Q: What does PBEsol give for a Ti atom occupying a Hf lattice site in Hf2CO (R-3m, #166) (site fraction 1/14)?
A: The density of states within about 0.4 eV of the Fermi energy is 0.286 states/eV per atom.

Task: estimate the PBEsol result for a Ga atom occupying a Li lattice site in lithium iron arsenide (LiFeAs) (P4/nmm, #129) (x_Ga = 12.5%).
Answer: density of states within about 0.4 eV of the Fermi energy 0.583 states/eV per atom, degree of spin polarisation around E_F -18.36 %, total spin moment per cell 1.87 Bohr magnetons and largest single-site spin moment (m_max) 0.532 Bohr magnetons

Task: estimate the r2SCAN+SOC result for a Pb atom occupying an Al lattice site (site 1 of 4) in TaTiAl8 (P2/m, #10) (site fraction 1/32).
Answer: density of states within about 0.4 eV of the Fermi energy 0.471 states/eV per atom

Task: estimate the PBEsol result for a neutral Zr-on-Ti antisite defect in ZrTiSi2 (Pmn2_1, #31) (calculated in a cell of 32 atoms).
Answer: density of states within about 0.4 eV of the Fermi energy 0.354 states/eV per atom

Task: estimate the PBEsol result for B substituting for C (next to 5 Ti and 1 Zr) in TiZrCN (P4mm) (1 in 8).
Answer: density of states within about 0.4 eV of the Fermi energy 0.246 states/eV per atom

Q: What does r2SCAN+rVV10 give for a neutral Zr interstitial in ZrPtSe3Te (P3m1) (24-atom cell)?
A: The density of states within about 0.4 eV of the Fermi energy is 0.454 states/eV per atom.

Task: estimate the rev-vdW-DF2 result for a neutral Ge self-interstitial in SnGe (P-3m1, #164) (calculated in a cell of 36 atoms).
Answer: density of states within about 0.4 eV of the Fermi energy 0.453 states/eV per atom

Task: estimate the PBE result for Rh3Se8 (R-3, #148).
Answer: density of states within about 0.4 eV of the Fermi energy 0.298 states/eV per atom